When *AlHF → *AlH + *F on Al3Ti(110) (Al-terminated) is calculated with r2SCAN+rVV10//rev-vdW-DF2 (remark: this method puts whole depositions too far uphill), the reaction energy (each species adsorbed separately) is 0.46 eV.
When an In atom (bonded to 5 O; 3.31 Å from the defect) at interstitial H (charge +1; as a hydroxyl; nearest metals Ga at 2.5 Å, In at 2.7 Å, In at 2.8 Å, Ga at 3.1 Å and In at 3.1 Å) in amorphous InGaZnO4 is calculated with LAK on r2SCAN geometries (remark: such values missed their lab check, which had only other elements; a learned potential made the glass), the quadrupole coupling C_Q of ¹¹⁵In is 111 MHz.
We ran transition-state theory on r2SCAN+rVV10 on TiCl4 adsorbed on a full inhibitor layer of acetic acid (bound by AcOH → C2H3O2* + ½ H2; 7.6 per nm²), less one molecule per cell, on bare (0001) face of ruthenium (cell footprint 1.57 nm², gas pressure set to 10 Pa) (remark: not checked against measurements; with estimated vibrations) and found that its log10 of the equilibrium fractional coverage by the intact molecule, ignoring reactions (250 °C) is -6.5.
When interstitial H in a non-crystalline In-Ga-Zn mixed oxide (In:Ga:Zn = 2:2:1 by moles of metal) (averaged across sites) is calculated with DD-PBE0 + transition-state theory with r2SCAN prefactors (remark: a learned potential made the glass; not checked against measurements; only 11 of 32 sites gave a value; in r2SCAN it would probably ionise first at some sites; a larger cell would probably lower r2SCAN's barrier at most sites), the log10 of the lowest-barrier hop's rate per second (charge -1, from H on metal to a hydroxyl, at 100 °C) is -2.3, the log10 of the lowest-barrier hop's rate per second (charge -1, from H on metal to a hydroxyl, at 250 °C) is 2.1 and the log10 of the lowest-barrier hop's rate per second (charge -1, from H on metal to a hydroxyl, at 400 °C) is 4.7.